ωB97X-D3(BJ) gives gaseous BiCl2⁺ (singlet, cation of: bismuth dichloride) a distance between the central Bi atom and a coordinating Cl atom of 2.325 angstrom and a Cl–Bi–Cl angle of 99 deg.